Calculated properties

Crystal; System; Method; Remark; Result
low-cristobalite SiO2(101) (single-silanol coverage: 4.9 nm⁻²); band of the antisymmetric deformation of CH3 bonded to Si (6 modes per cell) at the reacting site before the step O-SiMe3* + SiCl4 → O-SiCl3* + SiMe3Cl (earlier: SiMe3(NMe2) binds at O-H and loses NMe2 as HNMe2), 1.6 nm² cell; r²SCAN+rVV10; such values missed their lab check in r2SCAN+rVV10; "harmonic wavenumber (intensity-weighted mean) 1455 cm-1; harmonic wavenumber with D in place of H 1049 cm-1"
adsorbed H atom on the Al-terminated Al3Ti(110) surface precovered with 11.4 Cl atoms/nm²; 1.4 nm² cell; rev-vdW-DF2; "the surface itself rearranges; the layer rearranges into a lower form than its reference; an adsorbed state may be short-lived; the layer has a lower arrangement that the search missed; may include a further rebuilding of the surface"; "net Bader charge on the adsorbate -0.87 e; work function change on adsorption 0.00 eV; highest harmonic wavenumber of the adsorbate 1312 cm-1"